First-principles data

ordered Hf2.5Zr0.5O [C2] by DFT-PBEsol → ΔHf -1.47 eV/atom